Q: What does r²SCAN give for O substituting for C ($\mathrm{O_{C}}$) in 3C-carborundum (space group F$\bar{4}$3m) (global-minimum configuration found for each charge state) (remark: not checked against measurements)?
A: The relaxation volume in charge state 0 is 0.7 Å³, the formation energy sensitivity to equibiaxial tensile strain in the (001) plane for the defect with charge 0, ∂E$_{form}$/∂ε is -12 meV/%, the lowest slope of formation energy vs. tensile strain among defect orientations, uniaxial stress along [110], charge 0 is -44 meV/% and the strain derivative of the defect formation energy for uniaxial stress along [110] (tensile strain positive), charge state 0, maximum over defect orientations is 31 meV/%.

Q: What does HSE06 give for Si substituting for Hf next to a Hf monovacancy ($\mathrm{Si_{Hf}}$–$\mathrm{V_{Hf}}$) in monoclinic hafnium dioxide (space group P2$_1$/c) (global-minimum configuration found for each charge state) (remark: not checked against measurements)?
A: The relaxation volume for q = -3, E$_F$ at the VBM is 7.2 Å³ and the relaxation volume ΔV$_{rel}$ of the -3 charge state, Fermi energy at the conduction band edge is 7.0 Å³.

Task: estimate the DD-r²SCAN result for Y in an interstitial position ($\mathrm{Y_{i}}$) in elemental silicon (Si) (global-minimum configuration found for each charge state).
Answer: relaxation volume for q = +2, E$_F$ at the VBM 26.0 Å³, relaxation volume ΔV$_{rel}$ of the +2 charge state, Fermi energy at the conduction band edge 20.5 Å³, biaxial strain coefficient of the formation energy ((001) plane, tensile strain positive) in charge state +2, Fermi energy at the valence-band maximum -203 meV/%, strain derivative of the defect formation energy for uniaxial stress along [110] (tensile strain positive), charge state +2, E$_F$ at the VBM, minimum over defect orientations -98 meV/% and maximum strain derivative of the defect formation energy over orientations, uniaxial tension along [110], charge state +2, Fermi level at the VBM -92 meV/%